Computed values

HfOSe (No. 198), n-type carriers by HSE06 + SOC => thermopower at 300 K for a doping level of 1e+18 cm⁻³ -583 μV/K, thermopower at 300 K for a doping level of 1e+19 cm⁻³ -387 μV/K, thermopower at 300 K for a doping level of 1e+20 cm⁻³ -206 μV/K, thermopower at 300 K for a doping level of 1e+21 cm⁻³ -91 μV/K
Ba3GeO4 (No. 31), n-type carriers by r²SCAN + SOC => thermopower at 300 K for a doping level of 1e+18 cm⁻³ -586 μV/K, thermopower at 300 K for a doping level of 1e+19 cm⁻³ -390 μV/K, thermopower at 300 K for a doping level of 1e+20 cm⁻³ -204 μV/K, thermopower at 300 K for a doping level of 1e+21 cm⁻³ -79 μV/K
Ba2HfO4 (I4/mmm), holes by HSE06 + SOC => thermopower at 300 K for a doping level of 1e+18 cm⁻³ 681 μV/K, thermopower at 300 K for a doping level of 1e+19 cm⁻³ 483 μV/K, thermopower at 300 K for a doping level of 1e+20 cm⁻³ 288 μV/K, thermopower at 300 K for a doping level of 1e+21 cm⁻³ 116 μV/K
KZn4P3 (No. 166), n-type carriers by HSE06 + SOC => thermopower at 300 K for a doping level of 1e+18 cm⁻³ -583 μV/K, thermopower at 300 K for a doping level of 1e+19 cm⁻³ -386 μV/K, thermopower at 300 K for a doping level of 1e+20 cm⁻³ -194 μV/K, thermopower at 300 K for a doping level of 1e+21 cm⁻³ -36 μV/K
lautite (CuAsS), n-type carriers by r²SCAN + SOC (remark: The undoped crystal's own electrons and holes change the coefficient by 10 μV/K or more up to 10¹⁹ per cm³ at 300 K, up to 10²⁰ at 600 K and up to 10²⁰ at 900 K, and the second set's often at heavier doping and lower temperature too. Those values hang on the overlap, and on giving electrons and holes the same relaxation time. r2SCAN can close a real gap. HSE06 gives these bands a gap of 0.57 eV) => thermopower at 300 K for a doping level of 1e+18 cm⁻³ -62 μV/K, thermopower at 300 K for a doping level of 1e+19 cm⁻³ -120 μV/K, thermopower at 300 K for a doping level of 1e+20 cm⁻³ -129 μV/K, thermopower at 300 K for a doping level of 1e+21 cm⁻³ -36 μV/K
Zn2BeO3 (No. 44), n-type carriers by r²SCAN + SOC => thermopower at 300 K for a doping level of 1e+18 cm⁻³ -344 μV/K, thermopower at 300 K for a doping level of 1e+19 cm⁻³ -161 μV/K, thermopower at 300 K for a doping level of 1e+20 cm⁻³ -46 μV/K
CsBi2Br7 (No. 2), holes by r²SCAN + SOC (remark: The holes are so heavy that they may hop rather than move in bands, which the calculation assumes) => thermopower at 300 K for a doping level of 1e+18 cm⁻³ 703 μV/K, thermopower at 300 K for a doping level of 1e+19 cm⁻³ 504 μV/K, thermopower at 300 K for a doping level of 1e+20 cm⁻³ 308 μV/K, thermopower at 300 K for a doping level of 1e+21 cm⁻³ 122 μV/K
SbTeSe (No. 12), holes by r²SCAN + SOC (remark: The undoped crystal's own electrons and holes change the coefficient by 10 μV/K or more up to 10¹⁹ per cm³ at 300 K, up to 10²⁰ at 600 K and up to 10²⁰ at 900 K, and the second set's often at heavier doping and lower temperature too. Those values, of which some even have their sign reversed, hang on the overlap, and on giving electrons and holes the same relaxation time. r2SCAN can close a real gap. HSE06 gives these bands a gap of 0.21 eV) => thermopower at 300 K for a doping level of 1e+18 cm⁻³ 7 μV/K, thermopower at 300 K for a doping level of 1e+19 cm⁻³ 77 μV/K, thermopower at 300 K for a doping level of 1e+20 cm⁻³ 163 μV/K, thermopower at 300 K for a doping level of 1e+21 cm⁻³ 67 μV/K
K3Ag3As2 (No. 166), n-type carriers by r²SCAN + SOC => thermopower at 300 K for a doping level of 1e+18 cm⁻³ -383 μV/K, thermopower at 300 K for a doping level of 1e+19 cm⁻³ -195 μV/K, thermopower at 300 K for a doping level of 1e+20 cm⁻³ -76 μV/K, thermopower at 300 K for a doping level of 1e+21 cm⁻³ -39 μV/K
BaSmCuS3 (No. 63), holes by r²SCAN + SOC => thermopower at 300 K for a doping level of 1e+18 cm⁻³ 525 μV/K, thermopower at 300 K for a doping level of 1e+19 cm⁻³ 331 μV/K, thermopower at 300 K for a doping level of 1e+20 cm⁻³ 171 μV/K, thermopower at 300 K for a doping level of 1e+21 cm⁻³ 74 μV/K
AgAlTeS (I212121), holes by HSE06 + SOC => thermopower at 300 K for a doping level of 1e+18 cm⁻³ 449 μV/K, thermopower at 300 K for a doping level of 1e+19 cm⁻³ 260 μV/K, thermopower at 300 K for a doping level of 1e+20 cm⁻³ 137 μV/K, thermopower at 300 K for a doping level of 1e+21 cm⁻³ 87 μV/K
ordered Ge0.5Si0.5O2 (No. 82), n-type carriers by r²SCAN + SOC => thermopower at 300 K for a doping level of 1e+18 cm⁻³ -413 μV/K, thermopower at 300 K for a doping level of 1e+19 cm⁻³ -222 μV/K, thermopower at 300 K for a doping level of 1e+20 cm⁻³ -73 μV/K
TlSe-type InGaSe2 (I4/mcm), electrons by HSE06 + SOC => thermopower at 300 K for a doping level of 1e+18 cm⁻³ -55 μV/K, thermopower at 300 K for a doping level of 1e+19 cm⁻³ -156 μV/K, thermopower at 300 K for a doping level of 1e+20 cm⁻³ -53 μV/K
Ba2Nb6O15(TeO3)2 (No. 12), n-type carriers by r²SCAN + SOC => thermopower at 300 K for a doping level of 1e+18 cm⁻³ -656 μV/K, thermopower at 300 K for a doping level of 1e+19 cm⁻³ -459 μV/K, thermopower at 300 K for a doping level of 1e+20 cm⁻³ -270 μV/K, thermopower at 300 K for a doping level of 1e+21 cm⁻³ -98 μV/K
PbMgF6 (No. 148), n-type carriers by HSE06 + SOC => thermopower at 300 K for a doping level of 1e+18 cm⁻³ -467 μV/K, thermopower at 300 K for a doping level of 1e+19 cm⁻³ -273 μV/K, thermopower at 300 K for a doping level of 1e+20 cm⁻³ -106 μV/K, thermopower at 300 K for a doping level of 1e+21 cm⁻³ -26 μV/K
BaIn2As2 (No. 10), n-type carriers by HSE06 + SOC => thermopower at 300 K for a doping level of 1e+18 cm⁻³ -237 μV/K, thermopower at 300 K for a doping level of 1e+19 cm⁻³ -87 μV/K, thermopower at 300 K for a doping level of 1e+20 cm⁻³ -38 μV/K